DFT results

With r²SCAN, we obtain for avogadrite (KBF4) (Pnma) a F rms displacement from equilibrium along a, ⟨u_a²⟩^(1/2), at 298 K of 0.192 Å, an rms vibrational amplitude of F in the b direction at 298 K of 0.195 Å and a √⟨u_c²⟩ of F at 298 K of 0.187 Å.
Calculations on AgZn2GaSe4 (Pm) with r²SCAN yield an average phonon frequency of 142 1/cm, an equivalent Debye temperature for the first phonon frequency moment of 273 K, a max. phononic bandgap width of 9 1/cm, a vibrational zero-point energy of 26.5 meV atom⁻¹ and a specific heat at constant volume at 298 K of 0.305 J g⁻¹ K⁻¹.
With r2SCAN + spin-orbit coupling, we obtain for electrons in Mg3ZnO4 (R-3m) a max. power factor/τ (T = 300 K) of 2.5 ×10¹⁰ W/(m K² s), a max. power factor/τ (T = 600 K) of 6.8 ×10¹⁰ W/(m K² s) and a max. power factor/τ (T = 900 K) of 12 ×10¹⁰ W/(m K² s).
With r2SCAN+U, we obtain for monoclinic CuCrP2O8 (P2_1/m) an average phonon frequency of 489 1/cm, an equivalent Debye temperature for the first phonon frequency moment of 938 K, a max. phononic bandgap width of 194 1/cm, a vibrational zero-point energy of 90.9 meV atom⁻¹ and a specific heat at constant volume at 298 K of 0.639 J g⁻¹ K⁻¹.
With r2SCAN+U and PBEsol+U, we obtain for triclinic rhodium vanadium sulfide RhV3S6 (P-1) a frequency of the strongest IR mode of 352 1/cm, an integrated IR intensity (strongest peak) of 677 km/mol, a total infrared intensity of 3277 km/mol and an ω_LO,max of 371 1/cm.
Calculations on positive charge carriers (holes) in tetragonal CuCaSF (P4/nmm) with HSE06 + spin-orbit coupling yield a Seebeck coefficient at 900 K and a carrier concentration of 1e+18 cm⁻³ of 760 μV K⁻¹, a Seebeck coefficient at 900 K and a carrier concentration of 1e+19 cm⁻³ of 561 μV K⁻¹, a Seebeck coefficient at 900 K and a carrier concentration of 1e+20 cm⁻³ of 363 μV K⁻¹ and a Seebeck coefficient at 900 K and a carrier concentration of 1e+21 cm⁻³ of 165 μV K⁻¹.
With r²SCAN, we obtain for trirutile ZnSb2O6 a high-frequency dielectric constant of 4.21, an ε_ion of 7.50, an index of refraction of 2.05, a double refraction of 0.082, an electronic zero-frequency reflectivity R(0) of 0.119 and an electronic polarizability volume of 12.6 Å³ per formula unit.
Calculations on hexagonal Ru2Ba5O9Br2 (P6_3/mmc) (at 300 kelvin) with r²SCAN yield an a-axis phonon thermal conductivity κ_ph of 1.5 W/mK, a κ_L,b of 1.5 W/mK and a lattice thermal conductivity along the c axis of 0.69 W/mK.
Calculations on hexagonal gadolinium manganese gallium sulfide Gd3MnGaS7 (P6_3) with r²SCAN yield a highest phonon frequency ω_max of 392 1/cm, an ω_LO,max at Γ of 392 1/cm, an average phonon frequency of 192 1/cm, an equivalent Debye temperature for the first phonon frequency moment of 368 K, a max. phononic bandgap width of 50 1/cm and a vibrational zero-point energy of 35.7 meV atom⁻¹.
With r²SCAN, we obtain for orthorhombic CuLaCaSeS2 (Cmcm) a mean polar LO phonon energy of 32 meV.
With r²SCAN, we obtain for pyrochlore Sn2Tm2O7 a √⟨u²⟩ per Cartesian component for Tm at 0 K of 0.033 Å, a √⟨u²⟩ per Cartesian component for Sn at 0 K of 0.028 Å and a √⟨u²⟩ per Cartesian component for O at 0 K of 0.054 Å.
With r²SCAN, we obtain for orthorhombic Ti3SiC (Cmcm) a median phonon energy weighted by contribution to the resistivity at 77 K of 24 meV.
With r2SCAN+rVV10, we obtain for Sr6Te3Se2S (C2/m) (at 300 K) a lattice thermal conductivity (k_L) of 5.4 W/mK, an isotopically pure κ_ph of 5.5 W/mK, a lattice thermal conductivity κ_L for 100 nm grains of 3.5 W/mK, a phonon thermal diffusivity D_ph of 4.4 mm²/s, an isochoric heat capacity per unit volume of 1.22 MJ/(m³ K) and a C_v-weighted anharmonic phonon linewidth as % of frequency of 1.1.
Calculations on electrons in BaAgTeF (P4/nmm) with r2SCAN + spin-orbit coupling yield a Seebeck coefficient at 300 K and a carrier concentration of 1e+18 cm⁻³ of -347 μV K⁻¹, a Seebeck coefficient at 300 K and a carrier concentration of 1e+19 cm⁻³ of -164 μV K⁻¹ and a Seebeck coefficient at 300 K and a carrier concentration of 1e+20 cm⁻³ of -62 μV K⁻¹.
Calculations on Ba3(BO3)2 (R-3c) with r²SCAN yield a shortest B–O bond length of 1.39 Å and a shortest Ba–O bond length of 2.67 Å.
With r2SCAN + spin-orbit coupling, we obtain for holes in Sr6YSc(BO3)6 (R-3) (remark: The holes are so heavy that they may hop rather than move in bands, which the calculation assumes) a Seebeck coefficient at 600 K and a carrier concentration of 1e+18 cm⁻³ of 814 μV K⁻¹, a Seebeck coefficient at 600 K and a carrier concentration of 1e+19 cm⁻³ of 616 μV K⁻¹, a Seebeck coefficient at 600 K and a carrier concentration of 1e+20 cm⁻³ of 417 μV K⁻¹ and a Seebeck coefficient at 600 K and a carrier concentration of 1e+21 cm⁻³ of 216 μV K⁻¹.